Formula	Symmetry	Functional	Magnetisation μ0M [T]	Spin polarization of the density of states at the Fermi level [%]
Sc2TiIn3	Cmmm	r²SCAN	0.066	-16